{"formula": "orthorhombic CuGaSSe", "sg": "I2_12_12_1", "case": "neutral Va_S defect, supercell of 32 atoms", "xc": "PBE", "mean outward shift of the defect site's first shell of neighbours [Å]": 0.124, "largest shift of a host atom [Å]": 0.708}
{"formula": "monoclinic ordered Sc0.5Al0.5N", "sg": "C2/m", "case": "neutral Al_Sc defect (site 1 of 2), supercell of 24 atoms", "xc": "r²SCAN", "mean outward shift of the defect site's first shell of neighbours [Å]": -0.069, "largest shift of a host atom [Å]": 0.085}
{"formula": "Pt3SeS5", "sg": "P3m1", "case": "neutral S-on-Se antisite, 36-atom cell", "xc": "PBE+D3(BJ)", "mean outward shift of the defect site's first shell of neighbours [Å]": -0.033, "largest shift of a host atom [Å]": 0.081}
{"formula": "triclinic GaAl2AsSb2", "sg": "P1", "case": "neutral Va_Al defect (site 1 of 4), supercell of 24 atoms", "xc": "PBE", "mean outward shift of the defect site's first shell of neighbours [Å]": -0.281, "largest shift of a host atom [Å]": 0.364}
{"formula": "orthorhombic STO (SrTiO3)", "sg": "Amm2", "case": "neutral Va_O defect (site 1 of 2), supercell of 40 atoms", "xc": "PBEsol", "mean outward shift of the defect site's first shell of neighbours [Å]": 0.091, "largest shift of a host atom [Å]": 0.275}
{"formula": "rhombohedral Mg3ZnN", "sg": "R-3m", "case": "neutral N_Zn defect, supercell of 40 atoms", "xc": "PBE", "mean outward shift of the defect site's first shell of neighbours [Å]": 0.041, "largest shift of a host atom [Å]": 0.107}
{"formula": "rhombohedral HfZr3CN3", "sg": "R3m", "case": "neutral Va_Hf defect, supercell of 32 atoms", "xc": "PBEsol", "mean outward shift of the defect site's first shell of neighbours [Å]": 0.120, "largest shift of a host atom [Å]": 0.127}
{"formula": "trigonal TaNbN", "sg": "P31m", "case": "neutral Va_Ta defect, supercell of 27 atoms", "xc": "r²SCAN", "mean outward shift of the defect site's first shell of neighbours [Å]": 0.035, "largest shift of a host atom [Å]": 0.117}
{"formula": "tetragonal W2Nb2C3", "sg": "I4/mmm", "case": "neutral Va_C defect (next to 4 Nb and 2 W), supercell of 35 atoms", "xc": "PBEsol", "mean outward shift of the defect site's first shell of neighbours [Å]": -0.016, "largest shift of a host atom [Å]": 0.153}
{"formula": "β-molybdenum disilicide", "sg": "P6_222", "case": "neutral Mo_Si defect, supercell of 27 atoms", "xc": "PBEsol", "mean outward shift of the defect site's first shell of neighbours [Å]": 0.021, "largest shift of a host atom [Å]": 0.076}
{"formula": "half-Heusler YPdSb", "case": "neutral Va_Sb defect, supercell of 24 atoms", "xc": "PBE", "mean outward shift of the defect site's first shell of neighbours [Å]": 0.099, "largest shift of a host atom [Å]": 0.099}
{"formula": "triclinic ordered Cd0.75Zn0.25S0.5Se0.5", "sg": "P1", "case": "neutral Va_Zn defect, supercell of 32 atoms", "xc": "PBE", "mean outward shift of the defect site's first shell of neighbours [Å]": 0.017, "largest shift of a host atom [Å]": 0.210}